DFT results

[r2SCAN] Li6AsF3 (space group Cmcm): electronic permittivity by r2SCAN = 3.92
[r²SCAN with spin-orbit coupling] orthorhombic CuHgSeI (space group Pmma): spin splitting at the valence edge in r2SCAN = 0.000 meV, Rashba coefficient of the valence edge in r2SCAN = 0.00 eV Å, spin splitting at the conduction edge in r2SCAN = 0.000 meV, Rashba coefficient of the conduction edge in r2SCAN = 0.00 eV Å, valley splitting of the valence edge in r2SCAN = 0.000 meV
[r²SCAN+rVV10] Sn2OI2 (space group C2/m): net magnetic moment = 0.00 μB/atom
[r2SCAN] hexagonal HfPtAl (space group P6_3/mmc): formation energy = -0.99 eV/atom
[r²SCAN+rVV10] trigonal SrCa2Br6 (space group P321): density = 3.57 g/cm³, energy above competing phases = 33 meV/atom, cohesive energy = 3.99 eV/atom
[mBJ] Cs2HgSn (space group Cmcm): calculated excess of the least direct gap over the band gap in mBJ = 0.00 eV
[r2SCAN] MgSO4 (space group P21/c): density = 2.86 g/cm³, cohesive energy = 4.77 eV/atom; vs measured: MgSO4 (orthorhombic, Cmcm): density 2.96 g/cm³; MgSO4 (phase not stated): cohesive energy 2708.1 kJ/mol (298 K)
[PBE] C2H4B6O7 (space group C2): net magnetic moment = 0.00 μB/atom
[r2SCAN] tetragonal SrFe2Si2 (space group I4/mmm), ISPIN = 1: shear modulus = 66 GPa, Young's modulus = 152 GPa
[r2SCAN] monoclinic Cs2TlInF6 (space group C2/m): net magnetic moment = 0.00 μB/atom
[r2SCAN] tetragonal Cs2CuF4 (space group I4/mmm): formation energy = -2.52 eV/atom
[PBE] half-Heusler HfIrBi: density = 14.26 g/cm³, energy above competing phases = 55 meV/atom, cohesive energy = 6.00 eV/atom, states at Fermi level = 0.02 per eV per atom
[PBEsol] perovskite YGaO3: rise of pressure for each kelvin at fixed volume and 300 K by PBEsol = 5.00 MPa/K
[r²SCAN+rVV10] orthorhombic EuCuScTe3 (space group Cmcm): bulk modulus = 48 GPa
[r²SCAN+rVV10] monoclinic Cs4AgCl5 (space group C2): calculated band gap = 2.57 eV
[r2SCAN] orthorhombic U2O2Cl5 (space group Cmcm): formation energy = -2.59 eV/atom; vs measured: U2O2Cl5 (phase not stated): formation enthalpy -2197.4 kJ/mol (single crystal, 298 K)
[r²SCAN+U+rVV10] CsW2F7 (space group P4/mmm): volume = 18.4 Å³/atom
[r2SCAN] TmN (space group Fm-3m): density = 11.07 g/cm³, energy above competing phases = -361 meV/atom; vs measured: density 10.923 g/cm³ (X-ray)
[r²SCAN+rVV10] tetragonal Cu2MgBr4 (space group P-42m): volume = 25.3 Å³/atom
[HSEsol] tetragonal K2SrBr4 (space group I-42d): calculated least direct gap = 5.39 eV, density = 3.70 g/cm³, energy above competing phases = 21 meV/atom
[r²SCAN+rVV10] orthorhombic Tl2PtS2 (space group Immm): bulk modulus = 48 GPa
[r2SCAN] cubic LaMgCu2 (space group Fm-3m): volume = 20.3 Å³/atom
[r²SCAN+rVV10] MnNi2P2 (space group Fmmm): net magnetic moment = 0.00 μB/atom
[r2SCAN] TiFe3Co8Al4 (space group R-3m): volume = 11.6 Å³/atom
[r²SCAN+U] monoclinic NaTi2VO6 (space group C2/m): formation energy = -2.90 eV/atom
[r²SCAN+rVV10] orthorhombic CuMoI4 (space group Pmc2_1): largest atomic moment = 2.11 μB, magnetisation = 0.00 T, lead of parallel spins over the best other order = -173 meV per magnetic atom
[r2SCAN] tetragonal Ca2Cu6P5 (space group I4/mmm): volume = 15.0 Å³/atom
[HSE06] monoclinic LiAuS2 (space group C2/m): formation energy = -0.54 eV/atom
[PBE] hexagonal CsPrS2 (space group P6_3/mmc) (remark: 4f moments left out): net magnetic moment = 0.00 μB/atom
[r²SCAN+U, with Eu²⁺ and U = 5 eV] EuBrF (space group R-3m): position of the lowest empty 4f level by r2SCAN+U = 12.3 eV, position of the highest filled 4f level by r2SCAN+U = 1.8 eV
[r2SCAN] rhombohedral NaEuZn3O5 (space group R3m): volume = 12.9 Å³/atom
[r2SCAN] HfNi2Si2 (space group I4/mmm): shear modulus = 86 GPa, Young's modulus = 224 GPa